* LiCd2GaSe4 (lithium cadmium gallium selenide) (space group I-42m): r2SCAN formation enthalpy -0.91 eV atom⁻¹
* AlNbC2 (space group P4/mmm): PBEsol formation enthalpy -0.08 eV atom⁻¹
* Ni6CuGe (nickel copper germanide) (space group P-6m2), ε_[1-100] = +2%, uniaxial: r2SCAN net magnetic moment μ 0.30 μ_B/atom
* SnGeSc4Te8 (space group R3m): PBEsol volume 32.0 Å3/atom
* tungsten disulfide (WS2), freestanding sheet, in-plane ε_xx = ε_yy = +1%: HSE06 theoretical bandgap energy 2.01 eV
* Nb2Mo5 (space group I4/mmm): r2SCAN N(E) within ~0.2 eV of E_F 0.508 states/eV per atom, arithmetic mean of the Voigt and Reuss shear moduli 105.2 GPa, Young's modulus (Voigt–Reuss–Hill average) 275.9 GPa, single-crystal elastic constant C11 442.8 GPa, single-crystal elastic constant C12 148.3 GPa, single-crystal elastic constant C13 145.4 GPa
* AgAlSTe (space group P1), P1 ordered phase, 58% dissimilar pairs: SevenNet-l3i5 (machine-learned potential) arithmetic mean of the Voigt and Reuss shear moduli 14.84 GPa, Young's modulus (Voigt–Reuss–Hill average) 40.20 GPa, frequency of the highest optical mode at Γ in the computed cell 404.3 cm⁻¹, energy relative to the ordered I212121 structure -1.411 meV per atom, VRH Poisson's ratio 0.354, isotropic aggregate V_P 3.758 km s⁻¹
* CoSeS (space group Pmn21), FM state: optPBE-vdW net magnetic moment μ 0.11 μ_B/atom